{"formula": "HfO2", "sg": "Pca21", "case": "Si on Hf's site next to interstitial O, charge +1, spin 1/2, about C1 symmetry, nucleus: Hf with 8 O at 2.03 to 2.87 Å, 2.87 Å from the atom with the most spin", "xc": "HSE06", "remark": "the electron may be partly the host's own", "N↑ − N↓ in the atom's Voronoi cell [electrons]": 0.000, "N_d↑ − N_d↓ in the atom's PAW sphere [electrons]": -0.001}
{"formula": "4H-SiC", "sg": "P63mc", "case": "C on Si's site next to Ga on Si's site, 4H polytype, charge 0, spin 1/2, on the hexagonal site of Si and the quasi-cubic site of Si, about Cs symmetry, nucleus: Si with 4 C at 1.87 to 1.93 Å, 1.93 Å from the atom with the most spin, mean of 2 alike", "xc": "PBEsol on HSE06 geometries", "N↑ − N↓ in the atom's Voronoi cell [electrons]": 0.008}